Calculated properties

## VAs (space group I4_1md, tetragonal)
r²SCAN results
remark: without LO-TO splitting
maximum zone-center phonon frequency (no LO-TO splitting): 298 cm⁻¹

## hcp Ir (space group P63/mmc), +3.6% biaxial strain in the (11-20) plane, other dimensions held
GGA-PBEsol results
remark: without LO-TO splitting
maximum zone-center phonon frequency (no LO-TO splitting): 154 cm⁻¹

## GaFe3 (space group Immm, orthorhombic)
HSE results
remark: without LO-TO splitting
maximum zone-center phonon frequency (no LO-TO splitting): 267 cm⁻¹

## ZnPd2Sc3 (space group P4/mmm, tetragonal)
GGA-PBEsol results
remark: without LO-TO splitting
maximum zone-center phonon frequency (no LO-TO splitting): 257 cm⁻¹

## CdLiNaO2 (space group C2/m, monoclinic)
GGA-PBEsol results
remark: without LO-TO splitting
maximum zone-center phonon frequency (no LO-TO splitting): 544 cm⁻¹

## RuGaGe (space group F-43m)
PET-OMat-S (machine-learned potential) results
remark: without LO-TO splitting
maximum zone-center phonon frequency (no LO-TO splitting): 176 cm⁻¹

## BiInCu (space group P6_3mc, hexagonal), using the AuInBi cell parameters
HSE results
remark: without LO-TO splitting
maximum zone-center phonon frequency (no LO-TO splitting): 122 cm⁻¹

## Ca5TeSe4 (space group Immm, orthorhombic)
GGA-PBEsol results
remark: without LO-TO splitting
maximum zone-center phonon frequency (no LO-TO splitting): 239 cm⁻¹

## Be2Zn3CdSe2Te4 (space group C2)
HSE results
remark: without LO-TO splitting
maximum zone-center phonon frequency (no LO-TO splitting): 466 cm⁻¹

## VCdAg2Te4 (space group I-42m, tetragonal)
PET-OMat-S (machine-learned potential) results
remark: without LO-TO splitting
maximum zone-center phonon frequency (no LO-TO splitting): 267 cm⁻¹

## KAgGeCl6 (space group F-43m)
vdW-DF results
remark: without LO-TO splitting
maximum zone-center phonon frequency (no LO-TO splitting): 292 cm⁻¹

## δ-Ni2Al3 (space group P-3m1, trigonal), under +1.5% shear between [0001] and [11-20]
MACE-MPA-0 (machine-learned potential) results
remark: without LO-TO splitting
maximum zone-center phonon frequency (no LO-TO splitting): 361 cm⁻¹

## TiTa2Si3C6 (space group P3m1, trigonal)
MACE-MPA-0 (machine-learned potential) results
remark: without LO-TO splitting
maximum zone-center phonon frequency (no LO-TO splitting): 691 cm⁻¹

## CaF2-type NiSi2, +2% [110] uniaxial strain
HSE results
remark: without LO-TO splitting
maximum zone-center phonon frequency (no LO-TO splitting): 357 cm⁻¹

## LaY2Mg3 (space group P4/mmm, tetragonal), using the Mg3Y2Sc cell parameters
MACE-MPA-0 (machine-learned potential) results
remark: without LO-TO splitting
maximum zone-center phonon frequency (no LO-TO splitting): 235 cm⁻¹

## ZnK2RbCsSb2 (space group R3m, rhombohedral)
r²SCAN results
remark: without LO-TO splitting
maximum zone-center phonon frequency (no LO-TO splitting): 285 cm⁻¹